orthorhombic NiPt2Zn8 (Immm, #71) by r²SCAN → ρλ product along the least favorable axis 19.1 ×10⁻¹⁶ Ω m²
KLiO (Cmce) by r2SCAN+SOC → spin-splitting energy ΔE (VB) 0.00 meV, spin-splitting parameter α of the valence band 0.00 eV Å, conduction-band spin splitting 0.00 meV, spin-splitting strength α in the conduction band 0.00 eV Å
monoclinic Sr2CaUN4 (P2/m, #10) by r2SCAN+SOC → spin-splitting energy ΔE (VB) 0.00 meV, spin-splitting parameter α of the valence band 0.00 eV Å, conduction-band spin splitting 0.00 meV, spin-splitting strength α in the conduction band 0.00 eV Å
rhombohedral Sc2Au4ZnAl (R-3m, #166) by r²SCAN → bare conduction-electron plasma energy E_p 5.57 eV, lowest principal unscreened plasma frequency 5.49 eV, energy of the lowest-lying plasmon 12.67 eV, plasmonic figure of merit −ε′/ε″ at 633 nm 1.1, solar absorptance of an opaque sample 31 %, T_lum (film thickness 10 nm) 44 %
BaCa2LaAu (P4/mmm) by r²SCAN → Ca quadrupolar coupling constant C_Q (absolute value) 4.97 MHz, frequency of the uppermost Ca NQR line 1.06 MHz, zz component of the La electric-field-gradient tensor in its principal axis system -8.89 ×10²¹ V/m², EFG asymmetry parameter η at the La site 0.00, La quadrupolar coupling constant C_Q (absolute value) 44.3 MHz, frequency of the uppermost La NQR line 9.49 MHz
Co8RuS8 (Fm-3m) by HSE06 → magnitude of the largest Co magnetic moment within atomic spheres 1.92 Bohr magnetons, magnitude of the largest S magnetic moment within atomic spheres 0.12 Bohr magnetons
triclinic C12H16O2 (P-1, #2) by r2SCAN+rVV10 → electron effective mass m_e* (2° off the b-axis) 1.8 m0, electron eff. mass (3° off the (100) normal) 4.2 m0, electron effective mass at 5° from c* 19 m0
orthorhombic WMn2B4 (Immm, #71) by r²SCAN → partial DOS of W 5d states at E_F per eV and W atom 0.46, partial DOS of Mn 3d states at E_F per eV and Mn atom 0.63, partial DOS of B 2p states at E_F per eV and B atom 0.070
orthorhombic TlWSbO6 (Ima2, #46) by r2SCAN shifted to the HSE06 gap → n(0) 2.09, electronic part of the relative permittivity (ε_el) 4.38, real part of the complex refractive index at 589 nm 2.16, long-wavelength birefringence 0.015, double refraction for 589 nm light 0.021, Abbe's number 22
MgAuZn (P-62m) by r²SCAN → optical dielectric constant (real part, 633 nm) -27, ε″(633 nm) 16
monoclinic Sr2Ca8Mg (C2/m, #12) by r²SCAN → zz component of the Sr electric-field-gradient tensor in its principal axis system -1.23 ×10²¹ V/m², EFG asymmetry parameter η at the Sr site 0.78, Sr quadrupolar coupling constant C_Q (absolute value) 9.04 MHz, frequency of the uppermost Sr NQR line 1.43 MHz
InF (Aem2) by r2SCAN+rVV10 → d_NN(In–F) 2.29 Å